{"compound": "the reaction SiClI* → SiI* + Cl* on Si/Ti-terminated C54-TiSi2(131) (axes a < b < c)", "method": "r²SCAN+rVV10//rev-vdW-DF2", "remark": "not checked against measurements", "ΔEr (each adsorbed species calculated separately) [eV]": -0.49}
{"compound": "RhCl(CO)₂* dissociation into RhCl(CO)* and CO* on Rh(100)", "method": "RPBE//rev-vdW-DF2", "remark": "this method puts whole depositions too far uphill", "ΔEr (each adsorbed species calculated separately) [eV]": -0.40}
{"compound": "amorphous Si2N2O", "system": "reaction Si-N + H2S → Si-SH + H-N of one molecule with one Si-N bond, at one 1.87 Å bond picked for a low transition state and for a low product, with the attacked Si bonded to 1 O and 3 N, and the leaving N to 3 Si at angles of 89° and 153° to the bond", "method": "r²SCAN on r²SCAN+rVV10 geometries", "remark": "the same calculation in r2SCAN+rVV10 missed its lab check on reaction energies; a learned potential made the glass", "energy of the product minus that of the free molecule plus the empty glass [eV]": -0.36}
{"compound": "O–O bond cleavage (O₂* → 2 O*) on Ir(211) at a Cp precoverage of 1.6 per nm²", "system": "supercell area of 1.82 nm²", "method": "rev-vdW-DF2", "remark": "not checked against measurements", "ΔEr (each adsorbed species calculated separately) [eV]": -2.61}
{"compound": "surface reaction WCl₅* + Si* ⟶ WCl₄* + SiCl* over Si-terminated tetragonal WSi₂(112) with 14.5 nm⁻² of preadsorbed Si", "system": "supercell area of 1.24 nm²", "method": "optB88-vdW//rev-vdW-DF2", "remark": "this method puts whole depositions too far uphill; the surface itself rearranges; an adsorbed state may be short-lived; the layer rearranges into a lower form than its reference; the search may have missed a lower arrangement of the layer", "ΔEr (each adsorbed species calculated separately) [eV]": -0.78}
{"compound": "NH₂/H-terminated AlN(101̄0) (one NH₂ per surface Al, one H per surface N)", "system": "etch step *NH + HI(g) → I (held as an anion, near the surface but with no covalent bond to it) + *NH-H (HI splitting its H-I bond), cell area 0.93 nm²", "method": "HSE06-D3(BJ)//r²SCAN+rVV10", "remark": "not checked against measurements; other bonds change too", "ΔE_rxn from isolated reactants to product [eV]": -1.89}
{"compound": "CH₂CCH* fragmentation step giving CH₂* + CHC* on a HfN(100) slab with an Hf/N mixed termination", "method": "optB88-vdW//rev-vdW-DF2", "remark": "not checked against measurements", "ΔEr (each adsorbed species calculated separately) [eV]": 0.77}
{"compound": "α-cristobalite SiO2(101) with 4.9 single silanols per nm²", "system": "reaction O-H* + Co(acac)3 → O-Co(acac)2* + Hacac (first ligand exchange), 1.63 nm² cell", "method": "ωB97M-V//r²SCAN+rVV10", "remark": "not checked against measurements; a structure isn't fully relaxed", "reaction energy from separated reactants to separated products, best site found [eV]": -0.20}